Relaxed structures from a DFT study of interstitial Cu at the Sb core of the 90° Shockley partial in GaSb (F-43m)

They can include metastable forms and reference structures, such as a clean host or a free molecule. Learned potentials proposed many of the starting structures, and made any amorphous part.

The defect in the dipole's cell (CuGa288Sb288, charge +1), relaxed in r2SCAN:
577
Lattice="21.2393 -21.3152 0.0118 23.7565 21.3152 -0.032 0 0 17.3492" pbc="T T T"
Sb 22.122 -18.207 0.013
Ga 24.597 -17.311 0.012
Sb 24.488 -14.655 0.008
Sb 16.976 -14.636 0.011
Ga 19.486 -13.749 0.014
Ga 26.954 -13.724 0.003
Sb 11.883 -11.095 0.021
Sb 19.445 -11.087 0.01
Sb 26.916 -11.082 0.001
Ga 21.954 -10.206 0.006
Sb 29.422 -7.571 -0.005
Sb 21.982 -7.546 0.006
Ga 24.487 -6.655 0.001
Ga 31.91 -6.712 0.026
Ga 9.305 -6.621 0.018
Ga 16.984 -6.646 0
Sb 39.21 -4.1 -0.015
Sb 9.214 -3.958 0.019
Sb 24.607 -3.994 0
Ga 4.153 -3.102 0.019
Ga 19.654 -3.107 0
Ga 27.115 -3.092 -0.005
Sb 20.008 -0.459 0.001
Ga 1.232 0.45 0.036
Sb 22.851 3.106 -0.003
Sb 38.353 3.066 0.006
Sb 15.518 3.227 0.003
Ga 25.373 4.014 -0.003
Ga 40.851 4.021 -0.009
Ga 17.994 4.052 0.002
Sb 33.098 6.606 0.023
Sb 18.068 6.684 0.007
Sb 25.498 6.67 -0.001
Ga 35.629 7.526 -0.005
Ga 20.551 7.563 -0.001
Ga 28.02 7.55 0.003
Sb 13.127 10.172 -0.005
Sb 20.578 10.209 0.006
Sb 28.063 10.213 -0.001
Ga 15.608 11.042 0.026
Ga 23.064 11.109 -0.006
Ga 30.581 11.099 0.013
Sb 23.026 13.764 -0.008
Sb 30.556 13.767 -0.004
Ga 18.055 14.575 -0.015
Ga 25.518 14.657 -0.011
Sb 25.414 17.314 -0.016
Ga 20.407 18.186 -0.015
Sb 31.984 -4.063 0.055
Sb 3.773 -0.448 0.1
Ga 8.6 0.425 0.078
Ga 33.072 3.913 0.068
Sb 15.582 13.681 0.062
Ga 34.477 -3.252 0.193
Ga 14.948 0.668 0.342
Sb 34.987 -0.676 0.7
Ga 12.659 0.656 1.339
Sb 37.625 -0.652 1.923
Sb 13.229 -3.862 2.003
Sb 11.878 3.148 2.023
Sb 30.624 -11.106 2.145
Ga 13.175 -6.55 2.094
Ga 15.858 -3.048 2.142
Sb 31.101 -0.493 2.124
Ga 26.271 0.466 2.096
Ga 42.517 0.475 2.14
Ga 7.031 4.049 2.121
Ga 14.287 4.14 2.134
Ga 9.415 7.582 2.096
Ga 24.125 18.196 2.148
Sb 18.391 -18.19 2.179
Ga 20.882 -17.292 2.183
Sb 20.754 -14.641 2.177
Sb 28.188 -14.627 2.153
Ga 15.66 -13.793 2.18
Ga 23.247 -13.757 2.174
Sb 15.653 -11.106 2.172
Sb 23.2 -11.102 2.171
Ga 33.123 -10.298 2.167
Ga 10.624 -10.162 2.194
Ga 18.177 -10.208 2.181
Ga 25.688 -10.205 2.172
Sb 33.116 -7.671 2.165
Sb 25.71 -7.553 2.167
Sb 10.636 -7.465 2.181
Sb 18.211 -7.535 2.186
Ga 20.738 -6.657 2.176
Ga 28.2 -6.672 2.158
Sb 5.459 -3.968 2.196
Sb 20.864 -3.994 2.183
Sb 28.298 -4.016 2.161
Ga 38.01 -3.265 2.173
Ga 23.389 -3.091 2.167
Ga 30.788 -3.147 2.205
Ga 7.966 -3.023 2.232
Sb 16.413 -0.434 2.244
Sb 23.723 -0.442 2.151
Ga 18.902 0.446 2.202
Sb 4.595 3.098 2.17
Sb 19.147 3.102 2.174
Sb 26.632 3.111 2.152
Ga 36.937 3.865 2.167
Ga 21.642 4.002 2.17
Ga 29.202 3.972 2.161
Sb 29.295 6.645 2.162
Sb 36.886 6.572 2.156
Sb 21.763 6.657 2.168
Sb 14.352 6.751 2.171
Ga 31.84 7.508 2.205
Ga 16.845 7.558 2.175
Ga 24.259 7.564 2.167
Sb 16.855 10.191 2.19
Sb 24.305 10.223 2.167
Sb 31.869 10.202 2.179
Ga 19.331 11.087 2.172
Ga 26.81 11.118 2.166
Sb 19.291 13.733 2.169
Sb 26.789 13.78 2.162
Ga 21.765 14.637 2.16
Ga 29.297 14.683 2.168
Sb 21.656 17.289 2.15
Sb 23.776 20.853 2.159
Ga 35.587 -6.815 2.271
Ga 5.085 0.455 2.251
Sb 34.288 3.016 2.291
Sb 35.569 -4.186 2.375
Sb 7.676 -0.36 2.415
Ga 33.545 0.455 2.61
Sb 12.67 -0.383 3.871
Ga 12.081 -2.978 4.226
Sb 41.232 -0.462 4.245
Ga 29.867 0.454 4.244
Ga 38.662 0.459 4.201
Ga 10.673 4.099 4.221
Sb 10.655 6.729 4.249
Sb 24.481 -14.658 4.343
Sb 16.973 -14.649 4.343
Ga 19.485 -13.761 4.344
Ga 26.958 -13.772 4.336
Sb 19.448 -11.1 4.342
Sb 26.904 -11.125 4.335
Ga 29.383 -10.257 4.316
Ga 14.396 -10.158 4.33
Ga 21.956 -10.216 4.34
Sb 21.985 -7.557 4.337
Sb 29.374 -7.624 4.322
Sb 14.411 -7.465 4.303
Ga 31.869 -6.849 4.319
Ga 24.485 -6.656 4.332
Sb 31.882 -4.233 4.336
Sb 24.605 -4 4.33
Ga 19.618 -3.084 4.347
Ga 27.106 -3.103 4.324
Sb 27.38 -0.45 4.302
Ga 1.251 0.46 4.328
Sb 15.437 3.095 4.277
Sb 22.866 3.106 4.333
Sb 38.322 3.1 4.32
Sb 8.206 3.223 4.324
Ga 17.92 3.983 4.335
Ga 25.39 4.011 4.323
Ga 40.847 4.008 4.308
Sb 18.035 6.638 4.342
Sb 25.514 6.674 4.328
Ga 20.523 7.531 4.334
Ga 35.63 7.51 4.336
Ga 13.127 7.59 4.337
Ga 28.037 7.565 4.326
Sb 13.12 10.214 4.346
Sb 20.561 10.184 4.334
Sb 28.089 10.237 4.328
Ga 23.046 11.093 4.335
Ga 30.612 11.146 4.337
Sb 23.011 13.749 4.33
Sb 30.622 13.834 4.329
Ga 18.057 14.598 4.347
Ga 25.502 14.642 4.327
Sb 25.388 17.297 4.319
Ga 20.417 18.204 4.315
Sb 22.13 -18.203 4.35
Ga 24.606 -17.307 4.351
Sb 11.883 -11.106 4.355
Ga 16.957 -6.608 4.353
Ga 9.39 -6.499 4.358
Sb 39.225 -4.07 4.364
Sb 17.046 -3.937 4.363
Sb 9.415 -3.789 4.36
Ga 4.118 -3.117 4.352
Sb 3.758 -0.459 4.352
Sb 19.987 -0.439 4.423
Ga 15.153 0.423 4.392
Ga 22.534 0.457 4.359
Sb 30.432 3.068 4.357
Sb 33.092 6.598 4.406
Ga 15.618 11.028 4.367
Sb 15.607 13.656 4.398
Ga 34.288 -3.278 4.529
Ga 33.053 3.904 4.465
Ga 8.79 0.656 4.689
Sb 33.801 -0.688 5.061
Ga 11.072 0.645 5.693
Sb 31.151 -0.665 6.261
Sb 37.671 -0.496 6.433
Ga 42.497 0.459 6.419
Sb 11.819 3.134 6.369
Ga 9.426 7.564 6.438
Sb 18.363 -18.203 6.513
Ga 20.862 -17.307 6.517
Sb 20.741 -14.652 6.517
Sb 28.187 -14.618 6.52
Ga 23.237 -13.77 6.515
Ga 15.708 -13.741 6.511
Sb 15.676 -11.071 6.495
Sb 23.189 -11.113 6.512
Sb 30.627 -11.112 6.481
Ga 33.11 -10.26 6.52
Ga 10.625 -10.167 6.523
Ga 18.198 -10.197 6.508
Ga 25.678 -10.222 6.501
Sb 25.688 -7.572 6.501
Sb 33.102 -7.633 6.511
Sb 10.636 -7.471 6.523
Sb 18.229 -7.535 6.503
Ga 20.751 -6.657 6.504
Ga 28.177 -6.708 6.486
Ga 13.171 -6.554 6.493
Sb 28.248 -4.065 6.499
Sb 5.431 -4.004 6.51
Sb 20.875 -3.999 6.5
Sb 13.218 -3.863 6.482
Ga 30.735 -3.264 6.476
Ga 37.966 -3.157 6.505
Ga 7.926 -3.051 6.507
Ga 23.399 -3.097 6.499
Sb 23.748 -0.45 6.514
Ga 26.252 0.485 6.489
Sb 4.596 3.111 6.51
Sb 19.123 3.091 6.507
Sb 26.614 3.126 6.502
Ga 14.304 3.994 6.462
Ga 21.633 3.988 6.498
Ga 29.163 4.013 6.494
Ga 37.044 3.994 6.526
Ga 7.042 4.062 6.52
Sb 14.332 6.645 6.482
Sb 21.756 6.649 6.501
Sb 29.279 6.674 6.505
Sb 36.953 6.66 6.502
Ga 16.815 7.521 6.512
Ga 24.258 7.548 6.497
Ga 31.816 7.549 6.541
Sb 16.843 10.166 6.533
Sb 24.301 10.207 6.499
Sb 31.861 10.228 6.516
Ga 19.327 11.056 6.505
Ga 26.807 11.098 6.497
Sb 19.301 13.702 6.499
Sb 26.776 13.759 6.493
Ga 21.766 14.644 6.497
Ga 29.282 14.653 6.491
Sb 21.663 17.302 6.487
Ga 24.134 18.208 6.488
Sb 23.804 20.869 6.464
Ga 35.579 -6.79 6.551
Sb 35.571 -4.163 6.631
Ga 15.811 -3.008 6.555
Sb 7.336 -0.437 6.613
Ga 18.673 0.45 6.582
Ga 4.857 0.45 6.558
Sb 34.521 3.071 6.632
Sb 16.072 -0.349 6.739
Ga 35.244 0.502 6.931
Sb 11.071 -0.415 8.202
Ga 30.124 0.463 8.535
Ga 29.409 -10.216 8.646
Sb 14.446 -7.516 8.64
Sb 39.218 -4.1 8.644
Ga 11.713 -3.007 8.553
Sb 41.391 -0.464 8.626
Sb 27.543 -0.45 8.591
Ga 38.909 0.44 8.555
Sb 30.469 3.101 8.633
Ga 10.686 4.078 8.557
Sb 10.646 6.706 8.605
Ga 13.132 7.538 8.646
Sb 22.121 -18.207 8.688
Ga 24.597 -17.311 8.686
Sb 24.488 -14.655 8.683
Sb 16.976 -14.637 8.685
Ga 19.486 -13.749 8.688
Ga 26.954 -13.725 8.676
Sb 11.883 -11.095 8.696
Sb 19.445 -11.088 8.684
Sb 26.918 -11.082 8.674
Ga 14.407 -10.193 8.668
Ga 21.953 -10.206 8.68
Sb 29.41 -7.569 8.653
Sb 21.979 -7.547 8.68
Ga 24.483 -6.654 8.671
Ga 31.893 -6.696 8.651
Ga 9.305 -6.621 8.692
Ga 16.984 -6.646 8.675
Sb 31.965 -4.051 8.689
Sb 9.214 -3.957 8.694
Sb 17.105 -3.986 8.669
Sb 24.602 -3.993 8.673
Ga 4.152 -3.103 8.693
Ga 19.654 -3.107 8.675
Ga 27.106 -3.088 8.656
Sb 20.009 -0.46 8.676
Ga 1.232 0.45 8.71
Ga 22.519 0.459 8.657
Sb 8.268 3.103 8.658
Sb 22.851 3.105 8.671
Sb 38.353 3.065 8.68
Sb 15.517 3.229 8.674
Ga 33.071 3.917 8.74
Ga 25.374 4.014 8.67
Ga 40.851 4.02 8.665
Ga 17.994 4.052 8.675
Sb 33.098 6.609 8.697
Sb 18.067 6.685 8.679
Sb 25.498 6.67 8.673
Ga 35.629 7.526 8.669
Ga 20.551 7.563 8.672
Ga 28.02 7.551 8.677
Sb 13.127 10.17 8.653
Sb 20.578 10.209 8.676
Sb 28.063 10.213 8.674
Ga 15.608 11.036 8.705
Ga 23.064 11.109 8.668
Ga 30.581 11.099 8.687
Sb 15.588 13.683 8.699
Sb 23.026 13.764 8.664
Sb 30.556 13.768 8.671
Ga 18.066 14.577 8.663
Ga 25.518 14.657 8.663
Sb 25.412 17.314 8.657
Ga 20.415 18.188 8.657
Ga 34.456 -3.239 8.829
Sb 3.773 -0.448 8.774
Ga 8.6 0.425 8.753
Ga 14.948 0.67 9.016
Sb 34.984 -0.671 9.354
Ga 12.659 0.656 10.013
Sb 37.623 -0.644 10.599
Sb 13.229 -3.862 10.678
Sb 11.878 3.148 10.697
Sb 28.186 -14.63 10.827
Ga 23.247 -13.757 10.848
Sb 15.653 -11.106 10.846
Sb 23.2 -11.101 10.845
Sb 30.616 -11.112 10.817
Ga 25.689 -10.206 10.844
Sb 33.078 -7.747 10.778
Sb 25.704 -7.552 10.839
Ga 28.189 -6.66 10.807
Ga 13.175 -6.55 10.769
Sb 28.286 -4.006 10.827
Ga 23.389 -3.091 10.842
Ga 30.773 -3.131 10.832
Ga 15.858 -3.048 10.817
Sb 31.094 -0.48 10.789
Sb 23.724 -0.441 10.825
Ga 26.271 0.466 10.764
Ga 42.518 0.475 10.814
Sb 4.595 3.097 10.844
Sb 19.147 3.101 10.847
Sb 26.632 3.111 10.826
Ga 36.939 3.865 10.841
Ga 7.031 4.046 10.796
Ga 21.642 4.001 10.843
Ga 29.202 3.972 10.833
Ga 14.288 4.138 10.808
Sb 29.295 6.645 10.837
Sb 36.886 6.572 10.831
Sb 14.353 6.749 10.843
Sb 21.763 6.656 10.842
Ga 9.414 7.572 10.77
Ga 16.847 7.553 10.849
Ga 24.26 7.564 10.841
Sb 24.305 10.222 10.84
Ga 19.337 11.083 10.846
Ga 26.81 11.117 10.84
Sb 19.296 13.73 10.844
Sb 26.789 13.779 10.836
Ga 21.771 14.637 10.835
Ga 29.297 14.683 10.842
Sb 21.657 17.289 10.825
Ga 24.127 18.196 10.823
Sb 23.777 20.853 10.834
Sb 18.391 -18.19 10.854
Ga 20.882 -17.292 10.857
Sb 20.754 -14.641 10.852
Ga 15.661 -13.793 10.855
Ga 33.141 -10.399 10.869
Ga 10.624 -10.162 10.869
Ga 18.177 -10.208 10.855
Sb 10.636 -7.465 10.855
Sb 18.212 -7.535 10.862
Ga 35.632 -6.863 10.922
Ga 20.739 -6.657 10.852
Sb 5.458 -3.969 10.871
Sb 20.864 -3.994 10.859
Ga 38.1 -3.242 10.86
Ga 7.966 -3.023 10.906
Sb 16.413 -0.433 10.918
Ga 18.902 0.446 10.876
Ga 5.085 0.454 10.925
Ga 31.84 7.507 10.88
Sb 16.861 10.188 10.863
Sb 31.869 10.202 10.854
Sb 35.606 -4.115 11.022
Sb 34.288 3.019 10.963
Sb 7.675 -0.361 11.09
Ga 33.543 0.457 11.265
Cu 33.792 -5.629 12.12
Sb 12.669 -0.383 12.545
Ga 12.08 -2.978 12.901
Sb 41.234 -0.463 12.921
Ga 29.86 0.455 12.915
Ga 38.664 0.459 12.883
Ga 10.673 4.097 12.896
Sb 10.654 6.727 12.925
Sb 22.13 -18.204 13.025
Ga 24.606 -17.307 13.026
Sb 24.48 -14.658 13.018
Sb 16.973 -14.65 13.018
Ga 19.485 -13.761 13.019
Ga 26.958 -13.774 13.012
Sb 11.883 -11.106 13.03
Sb 19.448 -11.1 13.017
Sb 26.9 -11.127 13.01
Ga 29.384 -10.27 12.996
Ga 14.395 -10.158 13.005
Ga 21.956 -10.216 13.014
Sb 21.987 -7.556 13.013
Sb 29.329 -7.631 12.986
Sb 14.411 -7.465 12.978
Ga 31.821 -6.908 13.03
Ga 24.487 -6.655 13.009
Ga 16.957 -6.608 13.028
Ga 9.39 -6.499 13.033
Sb 31.802 -4.197 13.023
Sb 24.607 -3.999 13.006
Sb 17.046 -3.936 13.038
Sb 9.415 -3.79 13.035
Ga 4.118 -3.117 13.027
Ga 19.619 -3.084 13.023
Ga 27.108 -3.098 13.001
Sb 3.758 -0.459 13.027
Sb 27.375 -0.447 12.976
Ga 1.252 0.46 13.003
Ga 22.535 0.457 13.033
Sb 15.437 3.094 12.952
Sb 22.866 3.106 13.008
Sb 30.43 3.068 13.032
Sb 38.322 3.1 12.995
Sb 8.205 3.222 12.999
Ga 17.921 3.98 13.009
Ga 25.39 4.01 12.998
Ga 40.848 4.007 12.983
Sb 18.036 6.635 13.016
Sb 25.514 6.673 13.002
Ga 20.524 7.529 13.009
Ga 35.63 7.509 13.011
Ga 13.132 7.57 13.018
Ga 28.037 7.564 13.001
Sb 20.563 10.182 13.01
Sb 28.089 10.237 13.003
Ga 15.636 11.016 13.046
Ga 23.048 11.093 13.009
Ga 30.612 11.145 13.012
Sb 23.013 13.748 13.005
Sb 30.622 13.833 13.003
Ga 18.07 14.59 13.025
Ga 25.504 14.642 13.001
Sb 25.389 17.297 12.994
Ga 20.43 18.205 12.995
Sb 39.238 -4.078 13.066
Sb 19.988 -0.439 13.097
Ga 15.154 0.423 13.066
Ga 33.052 3.901 13.139
Sb 33.091 6.595 13.081
Sb 13.14 10.195 13.053
Sb 15.616 13.648 13.087
Ga 34.286 -3.242 13.225
Ga 8.79 0.655 13.364
Sb 33.788 -0.661 13.737
Ga 11.072 0.644 14.368
Sb 31.151 -0.651 14.94
Sb 11.819 3.134 15.045
Sb 37.67 -0.498 15.111
Ga 42.498 0.459 15.098
Ga 14.305 3.989 15.14
Ga 9.426 7.563 15.115
Sb 23.804 20.869 15.139
Sb 18.364 -18.203 15.189
Ga 20.862 -17.307 15.192
Sb 20.741 -14.651 15.192
Sb 28.186 -14.618 15.196
Ga 23.237 -13.769 15.19
Ga 15.707 -13.742 15.185
Sb 15.676 -11.072 15.169
Sb 23.189 -11.112 15.187
Sb 30.626 -11.112 15.164
Ga 33.112 -10.27 15.213
Ga 10.624 -10.167 15.198
Ga 18.198 -10.197 15.183
Ga 25.678 -10.222 15.178
Sb 25.693 -7.571 15.179
Sb 33.107 -7.639 15.214
Sb 10.635 -7.472 15.198
Sb 18.23 -7.535 15.177
Ga 20.753 -6.657 15.18
Ga 28.184 -6.707 15.183
Ga 13.17 -6.554 15.168
Sb 28.253 -4.063 15.176
Sb 5.431 -4.004 15.185
Sb 20.877 -3.999 15.176
Sb 13.218 -3.863 15.157
Ga 30.736 -3.244 15.244
Ga 37.964 -3.159 15.196
Ga 7.926 -3.051 15.182
Ga 23.401 -3.097 15.176
Ga 15.811 -3.008 15.23
Sb 23.748 -0.45 15.19
Ga 4.857 0.45 15.233
Ga 26.252 0.485 15.168
Sb 4.596 3.112 15.185
Sb 19.123 3.09 15.182
Sb 26.613 3.126 15.178
Ga 21.633 3.988 15.173
Ga 29.162 4.01 15.171
Ga 37.043 3.992 15.202
Ga 7.043 4.061 15.195
Sb 14.334 6.638 15.166
Sb 21.756 6.648 15.177
Sb 29.279 6.672 15.18
Sb 36.952 6.659 15.177
Ga 16.818 7.515 15.186
Ga 24.258 7.548 15.172
Ga 31.817 7.547 15.216
Sb 16.851 10.159 15.215
Sb 24.301 10.207 15.174
Sb 31.86 10.227 15.19
Ga 19.333 11.053 15.181
Ga 26.807 11.097 15.172
Sb 19.305 13.699 15.181
Sb 26.777 13.758 15.168
Ga 21.769 14.643 15.172
Ga 29.282 14.653 15.166
Sb 21.665 17.301 15.169
Ga 24.137 18.208 15.165
Ga 35.593 -6.799 15.25
Sb 35.565 -4.167 15.319
Sb 7.336 -0.437 15.288
Ga 18.673 0.45 15.257
Sb 34.52 3.065 15.309
Sb 16.072 -0.349 15.414
Ga 35.247 0.496 15.627
Sb 11.071 -0.415 16.877
Ga 11.713 -3.007 17.227
Ga 38.907 0.44 17.233
Ga 30.119 0.46 17.231
Ga 10.686 4.079 17.233
Ga 14.407 -10.193 17.343
Ga 29.406 -10.217 17.332
Sb 14.446 -7.516 17.314
Sb 17.105 -3.986 17.344
Sb 27.54 -0.452 17.27
Sb 41.388 -0.465 17.302
Ga 22.519 0.46 17.333
Sb 8.268 3.103 17.334
Sb 30.469 3.098 17.311
Sb 10.646 6.707 17.283
Ga 13.131 7.543 17.325
